{"compound": "Cs2KMnO4", "space_group": "P21/m", "system": "metal: K", "method": "r2SCAN+U", "reduction potential vs. K [V]": 0.41, "K capacity of the first reduction step [mAh/g]": 89, "Vox vs. K [V]": 2.57, "theoretical K capacity of the first oxidation plateau [mAh/g]": 63}